Q: What does DFT-HSE06 give for the vacancy-O pair (V_N–O_N) in disilicon dinitride oxide in Cmc21 (charge -1, spin 1/2, about C1 symmetry, nucleus: Si with 1 O at 1.68 Å, 2 N at 1.76 to 1.80 Å and 1 Si at 2.36 Å, 2.36 Å from the atom with the most spin) (remark: the isotropic part lacks core polarization)?
A: The Si-29 contact hyperfine constant is -154 MHz and the anisotropic ²⁹Si hyperfine constant b (A∥ = a + 2b) is -17.6 MHz.

Q: What does DD-PBE0 on HSE06 geometries give for a substitutional Sc dopant in silicon (charge 0, spin 1/2, about Cs symmetry, nucleus: Si with 4 Si at 2.35 to 2.36 Å, 3.39 Å from the atom with the most spin, mean of 3 alike) (remark: sensitive to the k-mesh; rough, as it's sensitive to the k-mesh; the isotropic part lacks core polarization)?
A: The Si-29 contact hyperfine constant is -16.7 MHz and the anisotropic ²⁹Si hyperfine constant b (A∥ = a + 2b) is -3.95 MHz.

Q: What does r2SCAN on HSE06 geometries give for the P-C pair (P_Si–C_Si) in β-silicon nitride (charge 0, spin 1/2, about C1 symmetry, nucleus: Si with 4 N at 1.72 to 1.74 Å, 2.52 Å from the atom with the most spin) (remark: the isotropic part lacks core polarization)?
A: The Si-29 contact hyperfine constant is -75.6 MHz and the anisotropic ²⁹Si hyperfine constant b (A∥ = a + 2b) is -3.98 MHz.

Q: What does DFT-HSE06 give for the B-B pair (B_Si–B_C) in 4H-silicon carbide (4H polytype, charge -1, spin 1/2, on the hexagonal site of Si and the quasi-cubic site of C, about Cs symmetry, nucleus: Si with 4 C at 1.88 to 1.90 Å, 4.65 Å from the atom with the most spin, mean of 2 alike) (remark: the isotropic part lacks core polarization)?
A: The Si-29 contact hyperfine constant is -22.1 MHz and the anisotropic ²⁹Si hyperfine constant b (A∥ = a + 2b) is -3.87 MHz.

Task: estimate the r2SCAN on HSE06 geometries result for a vacancy of Si next to interstitial H in zinc-blende SiGe in F-43m (an ordered alloy, charge -1, spin 1, about C3v symmetry, nucleus: Si with 4 Ge at 2.40 Å, 6.14 Å from the atom with the most spin, mean of 3 alike) (remark: the isotropic part lacks core polarization).
Answer: Si-29 contact hyperfine constant -4.72 MHz and anisotropic ²⁹Si hyperfine constant b (A∥ = a + 2b) -0.68 MHz

Task: estimate the DFT-HSE06 result for the B-As pair (B_Si–As_Si) in alpha-quartz silica (charge -1, spin 1/2, about C1 symmetry, nucleus: Si with 4 O at 1.60 to 1.63 Å, 3.19 Å from the atom with the most spin) (remark: this charge is never the stable one; the isotropic part lacks core polarization).
Answer: Si-29 contact hyperfine constant -5.52 MHz and anisotropic ²⁹Si hyperfine constant b (A∥ = a + 2b) -2.35 MHz